First-principles data

We ran a study of an altermagnet's splitting in HSE06 (with r²SCAN's k-mesh correction) on CaCuP₄O₁₂ (C2/c) (remark: from a coarse k-mesh) and found that its average altermagnetic spin splitting (HSE06) is 0.014 eV. We ran r²SCAN+rVV10 on MnNb₄Te₄ (Ibam) and found that its theoretical density is 6.56 g/cm³, its energy relative to competing phases is -1 meV atom⁻¹, its crystal binding energy relative to isolated atoms is 4.99 eV/atom and its DOS at the Fermi level is 0.26 per eV per atom. We ran r²SCAN+rVV10 on CsRb₃MgCr₃Cl₁₂ (R3̄) and found that its formation enthalpy is -2.0 eV/atom. We ran r2SCAN meta-GGA on Lu₃Sc₂Al₃O₁₂ (Ia3̄d) and found that its magnetization M is 0.0 μB/atom. We ran r²SCAN+rVV10 on In₃Sn₂As₃ (R3m) and found that its formation enthalpy is -0.2 eV/atom. When Be₁₅SiB₂C₆ (Imm2) is calculated with diffusion Monte Carlo on cohesion (with LDA's fixed nodes, against r²SCAN), the ΔE_coh (DMC − DFT) is -0.32 eV/atom. We ran HSE06 hybrid DFT on MoBO₃ (R3̄c) and found that its largest atomic magnetic moment is 1.77 μB, its spontaneous magnetization is 0.00 T and its ferromagnetic stabilization energy relative to the lowest competing magnetic order is -27 meV per magnetic atom. When Be₂AlNbN₄ (I4̄2m) is calculated with r²SCAN+rVV10, the theoretical density is 4.10 g/cm³, the energy relative to competing phases is 101 meV atom⁻¹ and the crystal binding energy relative to isolated atoms is 5.91 eV/atom.